r²SCAN+rVV10 predicts that hexagonal BaLaS₂ (P6₃/mmc) has an interband contribution to ε_2 at 3 eV of 0.71 and an interband contribution to ε_2 at 5 eV of 5.3.
r²SCAN predicts that cubic BaAl₂ (Fd-3m) has an interband contribution to ε_2 at 3 eV of 11 and an interband contribution to ε_2 at 5 eV of 4.7.
r²SCAN predicts that Sr2PdPt4Ge3 (P-4m2) has an interband contribution to ε_2 at 3 eV of 8.9 and an interband contribution to ε_2 at 5 eV of 5.6.
r²SCAN predicts that MgAg2Al (P4/mmm) has an interband contribution to ε_2 at 0.5 eV of 47, an interband contribution to ε_2 at 0.75 eV of 9.9, an interband contribution to ε_2 at 1 eV of 5.9, an interband contribution to ε_2 at 1.25 eV of 14, an interband contribution to ε_2 at 1.5 eV of 27 and an interband contribution to ε_2 at 2 eV of 29.
r²SCAN predicts that monoclinic Ti₂Au₈Zn (C2/m) has an interband contribution to ε_2 at 0.5 eV of 59, an interband contribution to ε_2 at 0.75 eV of 41, an interband contribution to ε_2 at 1 eV of 33, an interband contribution to ε_2 at 1.25 eV of 30, an interband contribution to ε_2 at 1.5 eV of 25 and an interband contribution to ε_2 at 2 eV of 20.
r²SCAN gives Sc4Ir7Si6 (Im-3m) an interband contribution to ε_2 at 0.5 eV of 12, an interband contribution to ε_2 at 0.75 eV of 6.8, an interband contribution to ε_2 at 1 eV of 8.5, an interband contribution to ε_2 at 1.25 eV of 13, an interband contribution to ε_2 at 1.5 eV of 7.3 and an interband contribution to ε_2 at 2 eV of 13.
r²SCAN predicts that tetragonal Zr₃Co₂Rh (P4/mmm) has an interband contribution to ε_2 at 0.5 eV of 63, an interband contribution to ε_2 at 0.75 eV of 43, an interband contribution to ε_2 at 1 eV of 27, an interband contribution to ε_2 at 1.25 eV of 18, an interband contribution to ε_2 at 1.5 eV of 17 and an interband contribution to ε_2 at 2 eV of 16.
r²SCAN gives Mg3Ag2Bi (P4/mmm) an interband contribution to ε_2 at 3 eV of 5.4 and an interband contribution to ε_2 at 5 eV of 2.8.
r²SCAN gives Ti2PdPtCu2In2 (P-4m2) an interband contribution to ε_2 at 3 eV of 15 and an interband contribution to ε_2 at 5 eV of 11.
r²SCAN predicts that hexagonal Ru₆CuP₄ (P-6m2) has an interband contribution to ε_2 at 0.5 eV of 73, an interband contribution to ε_2 at 0.75 eV of 52, an interband contribution to ε_2 at 1 eV of 40, an interband contribution to ε_2 at 1.25 eV of 33, an interband contribution to ε_2 at 1.5 eV of 27 and an interband contribution to ε_2 at 2 eV of 26.
r²SCAN predicts that Sc5HfRu6 (Immm) has an interband contribution to ε_2 at 0.5 eV of 28, an interband contribution to ε_2 at 0.75 eV of 12, an interband contribution to ε_2 at 1 eV of 4.4, an interband contribution to ε_2 at 1.25 eV of 2.7, an interband contribution to ε_2 at 1.5 eV of 5.4 and an interband contribution to ε_2 at 2 eV of 9.5.
r²SCAN gives Ca3Sn2N2 (P21/m) an interband contribution to ε_2 at 0.5 eV of 8.0, an interband contribution to ε_2 at 0.75 eV of 6.0, an interband contribution to ε_2 at 1 eV of 3.0, an interband contribution to ε_2 at 1.25 eV of 1.7, an interband contribution to ε_2 at 1.5 eV of 2.3 and an interband contribution to ε_2 at 2 eV of 9.2.
r²SCAN gives Ni3RhGe4 (Pm) an interband contribution to ε_2 at 0.5 eV of 55, an interband contribution to ε_2 at 0.75 eV of 23, an interband contribution to ε_2 at 1 eV of 22, an interband contribution to ε_2 at 1.25 eV of 25, an interband contribution to ε_2 at 1.5 eV of 24 and an interband contribution to ε_2 at 2 eV of 21.
r²SCAN gives BaMg2Ag2 (I4/mmm) an interband contribution to ε_2 at 3 eV of 3.2 and an interband contribution to ε_2 at 5 eV of 2.8.
r²SCAN+rVV10 predicts that PdZrTe3 (P21/m) has an interband contribution to ε_2 at 3 eV of 9.5 and an interband contribution to ε_2 at 5 eV of 7.3.
r²SCAN predicts that Co2Pt (Immm) has an interband contribution to ε_2 at 3 eV of 15 and an interband contribution to ε_2 at 5 eV of 5.9.
r²SCAN predicts that tetragonal Sc₅BeAl₄ (P4/mmm) has an interband contribution to ε_2 at 3 eV of 14 and an interband contribution to ε_2 at 5 eV of 6.4.
r²SCAN predicts that rhombohedral Mg₁₂Pd₆Ga (R-3) has an interband contribution to ε_2 at 3 eV of 7.4 and an interband contribution to ε_2 at 5 eV of 3.2.
r²SCAN predicts that orthorhombic Y₂Ni₃Al₉ (Cmcm) has an interband contribution to ε_2 at 3 eV of 23 and an interband contribution to ε_2 at 5 eV of 8.9.
r²SCAN gives PtSnSb (P2/m) an interband contribution to ε_2 at 0.5 eV of 47, an interband contribution to ε_2 at 0.75 eV of 28, an interband contribution to ε_2 at 1 eV of 24, an interband contribution to ε_2 at 1.25 eV of 22, an interband contribution to ε_2 at 1.5 eV of 20 and an interband contribution to ε_2 at 2 eV of 19.
r²SCAN predicts that orthorhombic Zn₂Ga₈Al₃ (Cmmm) has an interband contribution to ε_2 at 0.5 eV of 192, an interband contribution to ε_2 at 0.75 eV of 114, an interband contribution to ε_2 at 1 eV of 78, an interband contribution to ε_2 at 1.25 eV of 61, an interband contribution to ε_2 at 1.5 eV of 55 and an interband contribution to ε_2 at 2 eV of 27.
r²SCAN predicts that orthorhombic SrLa₂Rh₄As₄ (Pmmm) has an interband contribution to ε_2 at 0.5 eV of 42, an interband contribution to ε_2 at 0.75 eV of 26, an interband contribution to ε_2 at 1 eV of 19, an interband contribution to ε_2 at 1.25 eV of 23, an interband contribution to ε_2 at 1.5 eV of 22 and an interband contribution to ε_2 at 2 eV of 16.
r²SCAN gives tetragonal Zr₂RhZn (P4/mmm) an interband contribution to ε_2 at 0.5 eV of 64, an interband contribution to ε_2 at 0.75 eV of 46, an interband contribution to ε_2 at 1 eV of 32, an interband contribution to ε_2 at 1.25 eV of 28, an interband contribution to ε_2 at 1.5 eV of 25 and an interband contribution to ε_2 at 2 eV of 21.
r²SCAN+rVV10 gives orthorhombic BaAg₂SiTe₄ (I222) an interband contribution to ε_2 at 0.5 eV of 0.41, an interband contribution to ε_2 at 0.75 eV of 0.29, an interband contribution to ε_2 at 1 eV of 0.29, an interband contribution to ε_2 at 1.25 eV of 0.36, an interband contribution to ε_2 at 1.5 eV of 0.50 and an interband contribution to ε_2 at 2 eV of 1.7.